Simulation summary

TPSS gives a neutral missing C atom (next to 4 Si) in PbSi2C3 [P63mc, no. 186] (36-atom cell, chemical potentials of the pure elements) (remark: doubtful: it includes the strain energy of another functional's geometry) a formation enthalpy of 3.53 eV.